Computed values

DFT (PBEsol) gives Co (P63/mmc) (under a constant hydrostatic pressure of 8 GPa, in shear on (0001) along [1-100], other stresses relaxed, stress and strain counted from the hydrostatic state) a strain normal to the plane (at 1.4% shear strain) of 0.0 %, a strain normal to the plane (at 3.5% shear strain) of 0.1 %, a strain normal to the plane (at 7% shear strain) of 0.3 %, a strain normal to the plane (at 8.8% shear strain) of 0.5 %, a strain normal to the plane (at 9.6% shear strain) of 0.5 % and a strain normal to the plane (at 10.5% shear strain) of 0.6 %.

r2SCAN meta-GGA predicts that CoAl intermetallic (Pm-3m) (stretched equally in all directions within (100), thickness unconstrained) (remark: run without spin, though a magnetic state lies lower at the highest stress; past the first instability in r2SCAN) has a strain normal to the plane (at 18% biaxial strain) of -7.4 %, a strain normal to the plane (at 20% biaxial strain) of -8.2 %, a strain normal to the plane (at 22% biaxial strain) of -9.2 % and a strain normal to the plane (at 24% biaxial strain) of -10.3 %.

r2SCAN meta-GGA gives PtAl2 (Fm-3m) (fluorite-type structure, in shear on (001) along [110], other stresses relaxed) (remark: past the first instability in r2SCAN) a strain normal to the plane (at 31.5% shear strain) of -10.0 %, a strain normal to the plane (at 35% shear strain) of -11.1 %, a strain normal to the plane (at 38.5% shear strain) of -12.0 %, a strain normal to the plane (at 42% shear strain) of -12.2 % and a strain normal to the plane (at 42.9% shear strain) of -12.5 %.

r2SCAN meta-GGA predicts that the aluminum antimonide AlSb (F-43m) (under (111)[-1-12] shear, all other stress components relaxed) has a strain normal to the plane (at 1.4% shear strain) of 0.0 %, a strain normal to the plane (at 3.5% shear strain) of 0.0 %, a strain normal to the plane (at 7% shear strain) of 0.1 %, a strain normal to the plane (at 10.5% shear strain) of 0.3 %, a strain normal to the plane (at 14% shear strain) of 0.6 % and a strain normal to the plane (at 17.5% shear strain) of 1.0 %.

r2SCAN meta-GGA gives NiAl intermetallic (Pm-3m) (under (110)[1-10] shear, all other stress components relaxed) a strain normal to the plane (at 1.4% shear strain) of 0.0 %, a strain normal to the plane (at 3.5% shear strain) of 0.1 %, a strain normal to the plane (at 7% shear strain) of 0.4 %, a strain normal to the plane (at 10.5% shear strain) of 0.8 %, a strain normal to the plane (at 14% shear strain) of 1.2 % and a strain normal to the plane (at 17.5% shear strain) of 1.6 %.

r2SCAN meta-GGA predicts that Ni2Al3 intermetallic (P-3m1) (D5_13, shear on the (0001) plane in the [-12-10] direction, remaining stresses relaxed to zero) (remark: the indices depend on the axes' setting, which may be turned 180° about c from the usual one) has a strain normal to the plane (at 1.4% shear strain) of 0.0 %, a strain normal to the plane (at 3.5% shear strain) of 0.0 %, a strain normal to the plane (at 7% shear strain) of 0.0 %, a strain normal to the plane (at 10.5% shear strain) of -0.1 %, a strain normal to the plane (at 14% shear strain) of -0.2 % and a strain normal to the plane (at 17.5% shear strain) of -0.4 %.

r2SCAN meta-GGA predicts that the cadmium telluride CdTe (F-43m) (under (001)[110] shear, all other stress components relaxed) has a strain normal to the plane (at 21% shear strain) of 3.6 %, a strain normal to the plane (at 24.5% shear strain) of 4.6 %, a strain normal to the plane (at 28% shear strain) of 5.7 %, a strain normal to the plane (at 31.5% shear strain) of 6.9 %, a strain normal to the plane (at 33.7% shear strain) of 7.7 % and a strain normal to the plane (at 35% shear strain) of 8.1 %.

r2SCAN meta-GGA gives Pt (Fm-3m) (under (110)[1-10] shear, all other stress components relaxed) (remark: a lower, probably false magnetic state was set aside; past the first instability in r2SCAN) a strain normal to the plane (at 7% shear strain) of -0.5 %, a strain normal to the plane (at 10.5% shear strain) of -1.2 %, a strain normal to the plane (at 14% shear strain) of -1.9 %, a strain normal to the plane (at 17.5% shear strain) of -2.7 %, a strain normal to the plane (at 19.2% shear strain) of -3.1 % and a strain normal to the plane (at 20.1% shear strain) of -3.3 %.

r2SCAN meta-GGA gives AlAs (F-43m) (under a constant hydrostatic pressure of 8 GPa, in shear on (111) along [11-2], other stresses relaxed, stress and strain counted from the hydrostatic state) a strain normal to the plane (at 1.4% shear strain) of 0.0 %, a strain normal to the plane (at 3.5% shear strain) of 0.0 %, a strain normal to the plane (at 7% shear strain) of 0.0 %, a strain normal to the plane (at 10.5% shear strain) of 0.0 %, a strain normal to the plane (at 14% shear strain) of -0.1 % and a strain normal to the plane (at 17.5% shear strain) of -0.3 %.

r2SCAN+rVV10 predicts that C (P63/mmc) (graphite-like structure, under pure shear stress on (10-10) along [-12-10]) (remark: past the first instability in r2SCAN+rVV10) has a strain normal to the plane (at 35% shear strain) of 6.8 % and a strain normal to the plane (at 38.5% shear strain) of 8.0 %.

r2SCAN meta-GGA gives CuBe intermetallic (Pm-3m) (under (110)[001] shear, all other stress components relaxed) a strain normal to the plane (at 1.4% shear strain) of 0.0 %, a strain normal to the plane (at 3.5% shear strain) of 0.2 %, a strain normal to the plane (at 7% shear strain) of 0.9 % and a strain normal to the plane (at 10.5% shear strain) of 2.0 %.

r2SCAN meta-GGA gives BAs (F-43m) (under (001)[100] shear, all other stress components relaxed) a strain normal to the plane (at 38.5% shear strain) of 6.8 %, a strain normal to the plane (at 40.2% shear strain) of 6.7 % and a strain normal to the plane (at 42% shear strain) of 5.7 %.

r2SCAN meta-GGA gives SiC (F-43m) (stretched equally in all directions within (100), thickness unconstrained) a strain normal to the plane (at 24% biaxial strain) of -18.0 %, a strain normal to the plane (at 26% biaxial strain) of -19.6 %, a strain normal to the plane (at 28% biaxial strain) of -21.8 %, a strain normal to the plane (at 30% biaxial strain) of -24.1 % and a strain normal to the plane (at 32% biaxial strain) of -38.3 %.

r2SCAN meta-GGA gives the rhodium silicide RhSi (P213) (B20 structure, shear strain on (001) in the [110] direction, with all other stresses relaxed) a strain normal to the plane (at 1.4% shear strain) of 0.0 %, a strain normal to the plane (at 3.5% shear strain) of 0.1 %, a strain normal to the plane (at 7% shear strain) of 0.3 %, a strain normal to the plane (at 10.5% shear strain) of 0.8 %, a strain normal to the plane (at 14% shear strain) of 1.4 % and a strain normal to the plane (at 17.5% shear strain) of 2.2 %.

r2SCAN meta-GGA predicts that ZrAl3 intermetallic (I4/mmm) (D0₂₃ type, shear strain on (010) along [100], other five stress components kept at zero) has a strain normal to the plane (at 21% shear strain) of 5.1 %, a strain normal to the plane (at 24.5% shear strain) of 7.0 %, a strain normal to the plane (at 28% shear strain) of 9.0 %, a strain normal to the plane (at 29.8% shear strain) of 10.0 % and a strain normal to the plane (at 31.5% shear strain) of 11.1 %.

r2SCAN meta-GGA predicts that the tungsten carbide WC (P-6m2) (structure type WC, shear plane (11-20), shear direction [0001], other σ_ij = 0) has a strain normal to the plane (at 21% shear strain) of 2.9 %, a strain normal to the plane (at 24.5% shear strain) of 3.8 % and a strain normal to the plane (at 28% shear strain) of 4.7 %.

r2SCAN meta-GGA predicts that SiO2 (P41212) (α-cristobalite, shear on (010) along [100], other stresses relaxed) has a strain normal to the plane (at 21% shear strain) of -2.5 %, a strain normal to the plane (at 24.5% shear strain) of -3.5 %, a strain normal to the plane (at 28% shear strain) of -4.7 %, a strain normal to the plane (at 31.5% shear strain) of -5.8 %, a strain normal to the plane (at 35% shear strain) of -6.9 % and a strain normal to the plane (at 38.5% shear strain) of -8.0 %.

r2SCAN meta-GGA gives the zirconium oxide ZrO2 (Pca21) (polar orthorhombic structure with a > c > b, (001) plane sheared in the [010] direction, all other stresses relaxed to zero) a strain normal to the plane (at 1.4% shear strain) of 0.0 %, a strain normal to the plane (at 3.5% shear strain) of 0.0 %, a strain normal to the plane (at 5.2% shear strain) of 0.1 %, a strain normal to the plane (at 6.1% shear strain) of 0.1 %, a strain normal to the plane (at 7% shear strain) of 0.1 % and a strain normal to the plane (at 8.8% shear strain) of 0.2 %.

r2SCAN meta-GGA predicts that GeTe (R3m) (polar rhombohedral structure, in biaxial tension in (0001), equal strains in the plane, free along its normal) (remark: past the first instability in r2SCAN) has a strain normal to the plane (at 4% biaxial strain) of -3.8 %, a strain normal to the plane (at 6% biaxial strain) of -5.5 %, a strain normal to the plane (at 8% biaxial strain) of -7.0 %, a strain normal to the plane (at 10% biaxial strain) of -8.5 %, a strain normal to the plane (at 12% biaxial strain) of -10.1 % and a strain normal to the plane (at 14% biaxial strain) of -12.8 %.